DFT results

[LAK] AlNb2C MAX phase [P6_3/mmc], relaxed using the r2SCAN functional: ρλ along the a axis at constant λ = 10.0 ×10⁻¹⁶ Ω m², product of bulk resistivity and electron mean free path for current along c, with constant mean free path = 43.5 ×10⁻¹⁶ Ω m², ρ_0λ from the directionally averaged conductivity in the constant-mean-free-path approximation = 13.5 ×10⁻¹⁶ Ω m²
[r2SCAN+SOC] Ta [Im-3m] (remark: not checked against measurements): ρ₀λ product (constant mean free path approximation) = 4.36 ×10⁻¹⁶ Ω m²
[r2SCAN meta-GGA] B11 AuTi, relaxed using the r2SCAN functional: ρλ along the a axis at constant λ = 11.3 ×10⁻¹⁶ Ω m², product of bulk resistivity and electron mean free path for current along c, with constant mean free path = 27.1 ×10⁻¹⁶ Ω m², ρ_0λ from the directionally averaged conductivity in the constant-mean-free-path approximation = 14.0 ×10⁻¹⁶ Ω m²
[LAK] HP-SnPtLa, relaxed using the r2SCAN functional: ρλ along the a axis at constant λ = 80.9 ×10⁻¹⁶ Ω m², product of bulk resistivity and electron mean free path for current along c, with constant mean free path = 26.9 ×10⁻¹⁶ Ω m², ρ_0λ from the directionally averaged conductivity in the constant-mean-free-path approximation = 48.5 ×10⁻¹⁶ Ω m²
[LAK] W5Si3 [I4/mcm] (remark: not checked against measurements): ρλ along the a axis at constant λ = 15.1 ×10⁻¹⁶ Ω m², product of bulk resistivity and electron mean free path for current along c, with constant mean free path = 17.5 ×10⁻¹⁶ Ω m², orientation-averaged ρ₀λ figure of merit in the constant-mean-free-path approximation = 15.8 ×10⁻¹⁶ Ω m²
[r2SCAN+SOC] CrB-type YSi [Cmcm], r2SCAN structure, axes c < a < b: ρλ along the a axis at constant λ = 58.7 ×10⁻¹⁶ Ω m², product of bulk resistivity and electron mean free path for current along b, with constant mean free path = 33.4 ×10⁻¹⁶ Ω m², product of bulk resistivity and electron mean free path for current along c, with constant mean free path = 8.21 ×10⁻¹⁶ Ω m², ρ_0λ from the directionally averaged conductivity in the constant-mean-free-path approximation = 17.8 ×10⁻¹⁶ Ω m²
[r2SCAN+SOC] BaHg2Tl2 [P42/mnm], r2SCAN structure: ρλ along the a axis at constant λ = 49.6 ×10⁻¹⁶ Ω m², product of bulk resistivity and electron mean free path for current along c, with constant mean free path = 24.4 ×10⁻¹⁶ Ω m², ρ_0λ from the directionally averaged conductivity in the constant-mean-free-path approximation = 36.9 ×10⁻¹⁶ Ω m²
[r2SCAN+SOC] Sn4Hf5 [P6_3/mcm], relaxed using the r2SCAN functional: ρλ along the a axis at constant λ = 32.6 ×10⁻¹⁶ Ω m², product of bulk resistivity and electron mean free path for current along c, with constant mean free path = 16.2 ×10⁻¹⁶ Ω m², ρ_0λ from the directionally averaged conductivity in the constant-mean-free-path approximation = 24.4 ×10⁻¹⁶ Ω m²
[LAK] Ga7Cs [R-3m], relaxed using the r2SCAN functional: ρλ along the a axis at constant λ = 39.5 ×10⁻¹⁶ Ω m², product of bulk resistivity and electron mean free path for current along c, with constant mean free path = 246 ×10⁻¹⁶ Ω m², ρ_0λ from the directionally averaged conductivity in the constant-mean-free-path approximation = 54.8 ×10⁻¹⁶ Ω m²
[LAK] Cu4Na3S4 [Pbam], geometry optimized at the r²SCAN level, axis convention c < a < b: ρλ along the a axis at constant λ = 1200 ×10⁻¹⁶ Ω m², product of bulk resistivity and electron mean free path for current along b, with constant mean free path = 1350 ×10⁻¹⁶ Ω m², product of bulk resistivity and electron mean free path for current along c, with constant mean free path = 14.7 ×10⁻¹⁶ Ω m², ρ_0λ from the directionally averaged conductivity in the constant-mean-free-path approximation = 43.1 ×10⁻¹⁶ Ω m²
[DFT (PBEsol)] tungsten diarsenide [C2/m], relaxed using the r2SCAN functional, b the shortest axis and a the longest: ρ_0λ from the directionally averaged conductivity in the constant-mean-free-path approximation = 21.8 ×10⁻¹⁶ Ω m²
[HSE06 hybrid DFT] Al2YGe2 [P-3m1], relaxed using the r2SCAN functional: ρλ along the a axis at constant λ = 12.9 ×10⁻¹⁶ Ω m², product of bulk resistivity and electron mean free path for current along c, with constant mean free path = 89.1 ×10⁻¹⁶ Ω m², ρ_0λ from the directionally averaged conductivity in the constant-mean-free-path approximation = 18.0 ×10⁻¹⁶ Ω m²